formula & space group & theory & remark & result \\
\hline
monoclinic Sr$_{2}$CN$_{2}$ClBr & Cm & GGA-PBEsol & without LO-TO splitting & ω$_{max}$(Γ) 2016 cm-1 \\
tetragonal WMn$_{2}$Pt & P4/mmm & GGA-PBEsol & - & speed of sound (longitudinal, polycrystalline) 5.617 km/s; polycrystalline shear wave velocity 3.156 km/s; Debye temperature from elastic constants 445.5 K \\
hexagonal FrMgI$_{3}$ & P6$_{3}$/mmc & GGA-PBEsol & - & single-crystal elastic constant C33 31.12 GPa; single-crystal elastic constant C44 0.85 GPa; Hill-averaged Poisson ratio 0.355 \\
trigonal GeSi$_{10}$C & P3m1 & GGA-PBEsol & without LO-TO splitting & ω$_{max}$(Γ) 718 cm-1 \\